Mn₃Fe₅ (space group R3̄m), (112̄0) surface, t_film = 4.8 Å / PBEsol (remark: doubtful) / mean distance to the nearest neighbour 2.338 Å / distance between the film's outermost nuclei 4.107 Å / shortest distance between two atoms 2.315 Å